DFT results

## hexagonal Y<sub>2</sub>Ni<sub>12</sub>As<sub>7</sub> [#174], +2% equibiaxial strain in (0001)
r2SCAN results
N(E) within ~0.4 eV of E<sub>F</sub>: 0.602 states/eV per atom

## orthorhombic BaSrZr<sub>2</sub>O<sub>6</sub> [#25]
PBEsol results
density: 5.806 g/cm^3
average nearest-neighbor distance ⟨d<sub>NN</sub>⟩: 2.212 Å
lattice parameter a: 4.156 Å
b-axis lattice constant: 8.306 Å
unit cell dimension c: 4.171 Å
minimum Zr–neighbor distance d<sub>min</sub>: 2.045 Å

## KH2PO3Te [Cm]
PBEsol results
static dielectric constant: 7

## monoclinic FeCo<sub>4</sub> [#12], under uniaxial strain of +3% in the [100] direction
PBEsol results
theoretical E<sub>gap</sub>: 0.0 eV